ordered MgSe₀.₅Te₀.₅ [R3m, no. 160] | WC | volume 30.3 Å³ per atom
Pd1 Pt1 Ta2 [Amm2, no. 38] | MACE-MPA-0 (machine-learned potential) | volume 16.7 Å³ per atom
TaNbAs4 [Cm], +3% uniaxial strain along [001] | DFT (r2SCAN) | lowest optical phonon at the zone centre (negative if imaginary) 125.0 cm⁻¹
ordered Sn₀.₂₅Ge₀.₇₅S [Pm, no. 6] | rVV10 | formation energy -0.47 eV per atom